With LAK, we obtain for zirconium substituting for hafnium (next to 6 C) in Hf2CN (space group No. 166) (25% Zr doping, in-plane biaxial strain of -0.5%, (0001) orientation (pseudocubic {111})) a density of states within about 0.4 eV of the Fermi level of 0.220 states/eV per atom.
With DFT-PBEsol, we obtain for ordered Ta3Ge0.5Si0.5 (space group No. 200) a density of states within about 0.4 eV of the Fermi level of 0.925 states/eV per atom.
With DFT-PBEsol, we obtain for Si substituting for C (site 3 of 3) in Ta2Nb4C3N3 (space group P3m1) (11.1% Si) a density of states within about 0.4 eV of the Fermi level of 0.381 states/eV per atom.
With optB88-vdW, we obtain for WHf3Se8 (space group No. 25) a density of states within about 0.4 eV of the Fermi level of 0.406 states/eV per atom.
Calculations on ThAgPO (space group No. 129) with r2SCAN+SOC yield a density of states within about 0.4 eV of the Fermi level of 0.015 states/eV per atom.
With SCAN, we obtain for oxygen substituting for nitrogen in VWN2 (space group No. 187) (O doping level: 25%) a density of states within about 0.4 eV of the Fermi level of 0.350 states/eV per atom.
With GFN1-xTB (tight binding), we obtain for Zr2CuSe4 (space group No. 141) a density of states within about 0.4 eV of the Fermi level of 0.863 states/eV per atom.
Calculations on a neutral Si-on-Ni antisite in PdNiSi2 (space group Pmn21) (32-atom cell) with DFT-r2SCAN yield a density of states within about 0.4 eV of the Fermi level of 0.324 states/eV per atom.
Calculations on a 2D form of VWS2Se2 with revPBE (remark: doubtful) yield a density of states within about 0.4 eV of the Fermi level of 0.506 states/eV per atom.
Calculations on a neutral oxygen monovacancy (next to 1 Ir, 1 Ru and 1 W) in WRuIr2O8 (space group No. 65) (24-atom simulation cell) with revTPSS yield a density of states within about 0.4 eV of the Fermi level of 0.339 states/eV per atom.
Calculations on bismuth substituting for molybdenum in a sheet of ordered W0.5Mo0.5Te2 (1-in-6 replacement) with r2SCAN+rVV10 yield a density of states within about 0.4 eV of the Fermi level of 0.291 states/eV per atom.
With DFT-PBEsol, we obtain for a neutral niobium-on-indium antisite defect in NbIn3N4 (space group No. 221) (32-atom simulation cell) a density of states within about 0.4 eV of the Fermi level of 0.314 states/eV per atom.
With DFT-r2SCAN, we obtain for a substitutional iron atom in Al (space group No. 139) (1-in-36 replacement) a density of states within about 0.4 eV of the Fermi level of 0.378 states/eV per atom, a spin polarisation near the Fermi level of -6.72 %, a net spin moment of the cell of 2.117 μB and a largest spin moment on one atom of 2.403 μB.
With DFT (LDA), we obtain for TaMoAs4 (space group No. 1) a density of states within about 0.4 eV of the Fermi level of 0.408 states/eV per atom.
With DFT-r2SCAN, we obtain for PtPd3Ge4 (space group No. 6) a density of states within about 0.4 eV of the Fermi level of 0.281 states/eV per atom.
With DFT-PBEsol, we obtain for Sr substituting for Ba in Ba2LiOsO6 (space group Fm-3m) (12.5% Sr) (remark: doubtful) a density of states within about 0.4 eV of the Fermi level of 0.393 states/eV per atom.
With r2SCAN+rVV10, we obtain for a neutral indium-on-boron antisite defect in InBP2 (space group No. 156) (36-atom simulation cell) a density of states within about 0.4 eV of the Fermi level of 0.081 states/eV per atom.
With DFT-PBE, we obtain for germanium substituting for silicon (next to 3 Co, 6 Si and 1 Ti) in TiCoNiSi6 (space group No. 156) (1-in-24 replacement) a density of states within about 0.4 eV of the Fermi level of 0.302 states/eV per atom.
With DFT-r2SCAN, we obtain for tin substituting for aluminum (site 2 of 3) in ReAl6 (space group No. 63) (1-in-24 replacement) a density of states within about 0.4 eV of the Fermi level of 0.245 states/eV per atom.
Calculations on TiRuIrAl (space group P4mm) with DFT-PBEsol yield a density of states within about 0.4 eV of the Fermi level of 0.429 states/eV per atom, a shear modulus (Hill average) of 115.0 GPa, a Young's modulus (Hill average) of 297.3 GPa, an elastic constant C11 of 349.8 GPa, an elastic constant C12 of 198.5 GPa and an elastic constant C13 of 154.9 GPa.
With DFT (LDA), we obtain for Sc substituting for Hf in D023 HfAl3 (space group I4/mmm) (1 in 10) a density of states within about 0.4 eV of the Fermi level of 0.277 states/eV per atom.
With DFT-r2SCAN, we obtain for W substituting for Nb in TaNbC (space group P3m1) (1 in 9) a density of states within about 0.4 eV of the Fermi level of 0.315 states/eV per atom.
With DFT-PBEsol, we obtain for PdPtSiGe (space group No. 26) a density of states within about 0.4 eV of the Fermi level of 0.273 states/eV per atom and an energy of mixing from PdPtGe2 and PdPtSi2 in the Pmc21 structure of 6.208 meV/atom.
With DFT-r2SCAN, we obtain for a neutral ruthenium monovacancy in TaRu3 (space group No. 221) (32-atom simulation cell) a density of states within about 0.4 eV of the Fermi level of 1.042 states/eV per atom.